DFT results

1. tetragonal Ba₄As₂O(001)/orthorhombic LaAsTe(001) heterojunction: r2SCAN+rVV10 with HSE06 band edges valence offset (film less substrate) -0.0463 eV, conduction offset (film less substrate) 0.631 eV